Computed values

With PBEsol+D3, we obtain for a 2D sheet of InS (two layers, parallel, S over a hollow) an electron affinity (EA) of 4.98 eV.
Calculations on ordered Mg₀.₅Zn₀.₅PbTe₂ (No. 8) with PBE yield a crystal density of 6.042 g/cm³, a mean nearest-neighbor separation of 2.825 angstrom, a length of lattice vector a of 17.48 angstrom, a b lattice parameter of 4.535 angstrom, a cell length c of 7.876 angstrom and a lattice angle β of the conventional cell of 116.7 °.
With MACE-MPA-0 (machine-learned potential), we obtain for Sr2SeSO6 (P-1) (2 + 2 superlattice) a bulk modulus B of 52 GPa.
Calculations on AlInPBr (No. 6) (2 + 2 superlattice) with PBEsol yield an enthalpy of formation of -0.27 eV atom⁻¹.
Calculations on Sn3Ge (P-4m2) with PET-MAD-S 1.6 (machine-learned potential) yield an enthalpy of formation of 0.03 eV atom⁻¹.
Calculations on ordered Sc₀.₅Al₀.₂₅In₀.₂₅N (No. 119) (1 + 1 superlattice) with LDA yield an electron effective mass of 0.46 m₀.
With PBE+D3(BJ), we obtain for a 2D sheet of PbI₂ (two layers, parallel, I over a deeper I) a length of lattice vector a of 4.549 angstrom, a mean nearest-neighbor separation of 3.241 angstrom, a thickness between the outermost atoms of 10.81 angstrom and a distance between the centres of the two layers of 7.013 angstrom.
Calculations on a 2D sheet of ordered InSe₀.₅S₀.₅ (two layers, parallel, Se over a hollow) with PBE+D3(BJ) (remark: doubtful) yield an ionization potential (IP) of 6.05 eV.